{"compound": "Au2ZrMg3", "space_group": "Pmc21", "method": "HISS", "calculated band gap [eV]": 0.00}
{"compound": "SnSrS2", "space_group": "Pmn21", "system": "(1 0 0) surface plane, 6.2 Å thick film", "method": "WC", "remark": "doubtful", "work function [eV]": 3.40}
{"compound": "Bi2PdZr6", "space_group": "P31m", "system": "Cd atom occupying a Bi lattice site (CdBi), 1 out of 6", "method": "PBEsol", "density of states within about 0.4 eV of the Fermi level [states/eV per atom]": 0.890}
{"compound": "Ti2PbCaO6", "space_group": "Amm2", "system": "neutral Ti-on-Ca antisite defect (TiCa), 40-atom supercell, referenced to the pure elements", "method": "HSE06", "remark": "doubtful: it includes the strain energy of another functional's geometry", "defect formation energy [eV]": 2.53}
{"compound": "Co5Ge3", "space_group": "P63/mcm", "system": "(10-11) surface plane, 5.6 Å thick film", "method": "HSE06", "calculated band gap [eV]": 0.00}
{"compound": "Zn3HgGe2Te8", "space_group": "C2", "method": "Hartree-Fock", "remark": "doubtful: it includes the strain energy of another functional's geometry", "energy of mixing from Hg2GeTe4 and Zn2GeTe4 in the I-4 structure [meV/atom]": -3.085}
{"compound": "Al4CuRu", "space_group": "P4/mmm", "system": "neutral Ru-on-Al antisite defect (RuAl), cell size N_atoms = 24", "method": "PBEsol", "density of states within about 0.4 eV of the Fermi level [states/eV per atom]": 0.509}
{"compound": "ordered Si0.5Sn0.5", "space_group": "R3m", "system": "Sb atom occupying a Sn lattice site (SbSn) (site 2 of 5), dopant: Sb, 20%", "method": "PBEsol", "calculated gap between filled and empty levels [eV]": 0.000}
{"compound": "Al2Rh3W", "space_group": "P4/mmm", "system": "(1 1 0) surface plane, 12.1 Å thick film", "method": "PBEsol", "surface energy [J/m2]": 2.50}
{"compound": "Cs2KIrBr6", "space_group": "Fm-3m", "system": "Pd substituting for Ir, 1 in 4", "method": "r2SCAN", "lattice constant a [Å]": 11.24, "mean distance from the doped site to its 6 nearest neighbours [Å]": 2.554, "change in volume per atom [%]": 0.496}
{"compound": "ordered WSnS3.5Se0.5", "space_group": "Cm", "system": "neutral S vacancy (VS) (site 2 of 5), cell size N_atoms = 36", "method": "PBEsol", "density of states within about 0.4 eV of the Fermi level [states/eV per atom]": 0.327}
{"compound": "Sn2MoHfSe8", "system": "two-dimensional (2D) nanosheet", "method": "r2SCAN", "work function [eV]": 5.73}